Computed values

r2SCAN meta-GGA gives BaPb2S3 (space group Immm) an E_f of -1.3 eV per atom.
DFT-LDA predicts that MgZrZn2 (space group P4/mmm) (remark: doubtful: it includes the strain energy of another functional's geometry) has an E_f of -0.2 eV per atom.
PET-MAD-S 1.6 (machine-learned potential) gives K2LiF3 (space group C2/c) an E_f of -2.9 eV per atom.
PET-MAD-S 1.6 (machine-learned potential) gives monoclinic Cs2ThAu2Te4 (space group C2/m) an E_f of -1.1 eV per atom.
In experiments on Li2O2 (P63/mmc), the formation enthalpy is -634.3 kJ/mol, or -1.6435 eV/atom (298 K). HSE06 hybrid DFT gives tetragonal dilithium peroxide (space group P4_2/mmc) (remark: doubtful: it includes the strain energy of another functional's geometry) an E_f of -1.0 eV per atom.
PET-OMat-S (machine-learned potential) predicts that tetragonal Zr2RuZn (space group P4/mmm) has an E_f of -0.4 eV per atom.
r2SCAN meta-GGA predicts that Cs3KAu4 (space group Pm-3m) has an E_f of -0.3 eV per atom.
HSE06 hybrid DFT gives hexagonal PtCu2Sn2 (space group P-6m2) (remark: doubtful: it includes the strain energy of another functional's geometry) an E_f of -0.2 eV per atom.
DFT (PBEsol) predicts that trigonal Hf2TaW2N5 (space group P3m1) has an E_f of -1.0 eV per atom.
DFT (PBEsol) predicts that tetragonal In2SbAs (space group P-4m2) has an E_f of -0.1 eV per atom.
DFT-LDA predicts that hexagonal CoNi5 (space group P-6m2) has an E_f of 0.0 eV per atom.
As measured, SnO2 (tetragonal, P42/mnm) has a formation enthalpy of -580.7 kJ/mol, or -2.006 eV/atom (298 K). HSE06 hybrid DFT gives anatase-type tin(IV) oxide an E_f of -1.6 eV per atom.
DFT-LDA predicts that Na2YBiTe3Se (space group Pm) (remark: doubtful: it includes the strain energy of another functional's geometry) has an E_f of -1.0 eV per atom.
PET-OMAD-S (machine-learned potential) predicts that Sc2CuAl (space group Amm2) has an E_f of -0.3 eV per atom.
r²SCAN-L predicts that orthorhombic In2NAs (space group Pmc2_1) has an E_f of -0.1 eV per atom.
vdW-DF3-opt1 gives triclinic Sr2Al2Si2PN5 (space group P1) (remark: doubtful: it includes the strain energy of another functional's geometry) an E_f of -1.3 eV per atom.
r2SCAN meta-GGA predicts that tetragonal Co2PtAl3 (space group P4/mmm) has an E_f of -0.7 eV per atom.
DFT (PBEsol) gives cubic NbRh7 (space group Fm-3m) an E_f of -0.2 eV per atom.
MACE-MPA-0 (machine-learned potential) gives tetragonal LaSn2 (space group I4_1/amd) an E_f of -0.5 eV per atom.
r2SCAN meta-GGA gives Nb3WCN2 (space group Imm2) an E_f of -0.8 eV per atom.
DFT (PBEsol) predicts that cubic In4SbN3 (space group P-43m) has an E_f of 0.3 eV per atom.
HSE06+D3(BJ) predicts that monoclinic V2CdCl6 (space group C2/m) (remark: not the ground state) has an E_f of -1.7 eV per atom.
r2SCAN meta-GGA predicts that CsNaAsH (space group P3m1) has an E_f of -0.5 eV per atom.
BLYP gives monoclinic Ba2PdPtH8 (space group C2/m) an E_f of -0.5 eV per atom.